{"compound": "MgZn6S7", "space_group": "R3m, #160", "system": "As_S (site 7 of 7), substitution level 1/21", "method": "DFT (r2SCAN)", "total spin moment ms of the cell [Bohr magnetons]": 1, "largest atomic spin magnetic moment [Bohr magnetons]": 0.374}
{"compound": "SrMgC4", "space_group": "C2/m", "method": "hybrid DFT (HSE06)", "formation enthalpy [eV per atom]": 0.18}
{"compound": "GaAlAs2", "space_group": "Imm2", "system": "(100) surface, 9.3 Å film", "method": "hybrid DFT (HSE06)", "calculated smallest direct gap [eV]": 0.511}
{"compound": "K2TaNbO6", "space_group": "Cm, #8", "system": "Zr_Nb, substitution level 1/4", "method": "hybrid DFT (HSE06)", "remark": "doubtful", "total spin moment ms of the cell [Bohr magnetons]": 1}
{"compound": "Mg3HgTe2Se2", "space_group": "Cmm2", "method": "PET-OMat-S (machine-learned potential)", "isotropic shear modulus μ (Hill approximation) [GPa]": 13.90, "E_Hill [GPa]": 37.15, "highest Γ-point phonon frequency of the simulation cell [1/cm]": 278.4, "excess enthalpy over a mechanical mixture of P-43m Mg3HgTe4 and P-43m Mg3HgSe4 [meV/atom]": 11.89, "Voigt-Reuss-Hill Poisson ratio ν_VRH": 0.336, "longitudinal wave speed cL in a polycrystal [km/s]": 3.513}
{"compound": "MnFe2Pt2Ni5", "space_group": "C2/m", "system": "Mo substituting for Fe, 1 in 6", "method": "DFT-PBEsol", "unit cell dimension a [Å]": 8.045, "lattice parameter b [Å]": 3.639, "lattice constant c [Å]": 8.130, "average bond length at the dopant site (12 nearest neighbors) [Å]": 2.563, "change in average atomic volume [%]": 0.201}
{"compound": "ScHf2Al9", "space_group": "P4/mmm, #123", "system": "B_i (q = 0), supercell size: 24 atoms, reference: pure elements", "method": "DFT (r2SCAN)", "ΔEf [eV]": 1.39}
{"compound": "Al4P3As(11-20) surface", "space_group": "P3m1, #156", "system": "5.8 Å thick", "method": "hybrid DFT (HSE06)", "specific surface energy [J m⁻²]": 0.90}
{"compound": "CdHg5S2Te4", "space_group": "P3m1, #156", "system": "P_Te (site 3 of 4), substitution level 1/12", "method": "DFT-PBEsol", "substitution energy [eV]": 0.76}
{"compound": "AlB2As3(100) surface", "space_group": "I-4m2, #119", "system": "7.1 Å thick", "method": "DFT-PBEsol", "specific surface energy [J m⁻²]": 1.00}
{"compound": "RbK4F5", "system": "(110)-oriented film, approximately 11 Å thick, {321} in cubic notation, with cesium replacing the outermost potassium", "method": "DFT-PBEsol", "average nearest-neighbor distance ⟨dNN⟩ [Å]": 2.553, "thickness t measured between outermost atomic centres [Å]": 10.52, "separation between a replacement atom and the closest atom in the rest of the thin film [Å]": 2.563}
{"compound": "Pt5Al3", "space_group": "Pbam", "system": "Ir substituting for Pt (next to 5 Al and 7 Pt), 1 in 20", "method": "DFT-PBEsol", "DOS within ~0.4 eV of EF [states/eV per atom]": 0.265}
{"compound": "PtTe", "space_group": "R-3m, #166", "system": "Be_Pt, substitution level 1/14", "method": "hybrid DFT (HSE06)", "remark": "doubtful: it includes the strain energy of another functional's geometry", "substitution energy [eV]": 1.51}
{"compound": "Bi4Si3O12", "space_group": "I-43d", "system": "Sc substituting for Bi, 1 in 8", "method": "SCAN+rVV10", "substitution energy [eV]": -5.89}
{"compound": "Rh4Co(001) surface", "space_group": "C2/m, #12", "system": "11.2 Å thick", "method": "DFT (r2SCAN)", "remark": "doubtful", "electron work function [eV]": 4.91}
{"compound": "ScInSe2(11-20) surface", "space_group": "R-3m, #166", "system": "3.9 Å thick", "method": "TASK", "calculated bandgap energy [eV]": 2.88}
{"compound": "HfRhGe(10-10) surface", "space_group": "P-62m, #189", "system": "22.7 Å thick", "method": "PET-OMat-S (machine-learned potential)", "specific surface energy [J m⁻²]": 2.05}
{"compound": "Ca3AsP2", "space_group": "P-62m, #189", "system": "N_i (q = 0), 36-atom host supercell", "method": "hybrid DFT (HSE06)", "calculated HOMO-LUMO gap [eV]": 0.574, "total spin moment ms of the cell [Bohr magnetons]": 1, "largest atomic spin magnetic moment [Bohr magnetons]": 0.202}
{"compound": "MnNi5", "space_group": "Cmmm, #65", "method": "DFT (r2SCAN)", "DOS within ~0.2 eV of EF [states/eV per atom]": 0.665, "spin polarization P close to the Fermi level [%]": -56.47, "largest atomic spin magnetic moment [Bohr magnetons]": 3.616}
{"compound": "La2CoAl8", "space_group": "P4/mmm", "system": "neutral Al-on-La antisite, 33-atom cell, from the pure elements", "method": "DFT (r2SCAN)", "ΔEf [eV]": 2.49}
{"compound": "Fe2Co2Al7(010) surface", "space_group": "C2/m, #12", "system": "7.4 Å thick", "method": "hybrid DFT (HSE06)", "DOS within ~0.2 eV of EF [states/eV per atom]": 0.168, "spin polarization P close to the Fermi level [%]": 70.43, "largest atomic spin magnetic moment [Bohr magnetons]": 2.490}
{"compound": "Co2CuAl4", "space_group": "I4/mmm", "system": "(110) surface, 9.8 Å film", "method": "DFT (r2SCAN)", "electron work function [eV]": 4.44}
{"compound": "Mg2ScZn", "space_group": "I4/mmm, #139", "system": "Ta_Sc, substitution level 1/10", "method": "DFT (r2SCAN)", "DOS within ~0.4 eV of EF [states/eV per atom]": 0.446}
{"compound": "RbCaH2F", "space_group": "P4/mmm, #123", "system": "Mg_Ca, substitution level 1/6", "method": "DFT (r2SCAN)", "unit cell dimension a [Å]": 4.415, "lattice constant c [Å]": 4.414, "average bond length at the dopant site (6 nearest neighbors) [Å]": 2.050, "change in average atomic volume [%]": -4.689}
{"compound": "YSeF", "space_group": "P4/nmm, #129", "method": "hybrid DFT (HSE06)", "electron band mass [mₑ]": 0.37}
{"compound": "Ca2Rh4AlSi3", "space_group": "P-4m2, #115", "system": "Va_Si (q = 0) (5-fold site), 40-atom host supercell", "method": "SCAN", "DOS within ~0.4 eV of EF [states/eV per atom]": 0.388}
{"compound": "Ca2NCl(11-20) surface", "space_group": "P63/mmc, #194", "system": "5.4 Å thick", "method": "hybrid DFT (HSE06)", "valence band maximum below the vacuum level [eV]": 3.46}
{"compound": "SrCa2Te3", "space_group": "Immm", "method": "SCAN+rVV10", "remark": "doubtful: it includes the strain energy of another functional's geometry", "formation enthalpy [eV per atom]": -1.87}
{"compound": "Mg3Cd3Se5Te", "space_group": "P3m1, #156", "system": "I_Se (site 5 of 5), substitution level 1/20", "method": "DFT-PBEsol", "substitution energy [eV]": 1.34}
{"compound": "CaCuPtGe2", "space_group": "I-4m2", "system": "Hf substituting for Ca, 1 in 5", "method": "optB88-vdW", "remark": "doubtful: it includes the strain energy of another functional's geometry", "substitution energy [eV]": 1.66}
{"compound": "BaSrPdGa(11-20) surface", "space_group": "R3m, #160", "system": "8.9 Å thick", "method": "N12-SX", "electron work function [eV]": 2.60}
{"compound": "VPd5(010) surface", "space_group": "Cmmm, #65", "system": "5.7 Å thick", "method": "hybrid DFT (HSE06)", "calculated bandgap energy [eV]": 0.00}